Within r²SCAN, Au2BaIn5 (space group C2/m, monoclinic) is found to have a spectral extent of optical hyperbolicity of 0.00 eV and an average imaginary part of the interband relative permittivity (800–2500 nm) of 49.
Cu2AlGeTe4 (space group I-42m) was studied in r2SCAN+rVV10, where its spectral extent of optical hyperbolicity equals 0.36 eV and its average imaginary part of the interband relative permittivity (800–2500 nm) equals 3.6.
Pt3Rh2Sc4 (space group C2/m, monoclinic) was studied in r²SCAN, where its spectral extent of optical hyperbolicity equals 0.00 eV and its average imaginary part of the interband relative permittivity (800–2500 nm) equals 42.
Within r²SCAN, Sc3IrCu2Al3 (space group P-62m) is found to have a spectral extent of optical hyperbolicity of 0.00 eV and an average imaginary part of the interband relative permittivity (800–2500 nm) of 35.
Within r²SCAN, Al3Ca2Mg (space group R-3m, rhombohedral) is found to have a spectral extent of optical hyperbolicity of 0.00 eV and an average imaginary part of the interband relative permittivity (800–2500 nm) of 29.
AgAlLa4 (space group P21/m, monoclinic) was studied in r²SCAN, where its spectral extent of optical hyperbolicity equals 0.00 eV and its average imaginary part of the interband relative permittivity (800–2500 nm) equals 46.
CrRhTa6 (space group I4/mmm, tetragonal) was studied in r²SCAN, where its spectral extent of optical hyperbolicity equals 0.00 eV and its average imaginary part of the interband relative permittivity (800–2500 nm) equals 51.
Within r2SCAN+rVV10, As2BiLa4Se (space group P2/m, monoclinic) is found to have a spectral extent of optical hyperbolicity of 0.00 eV and an average imaginary part of the interband relative permittivity (800–2500 nm) of 1.6.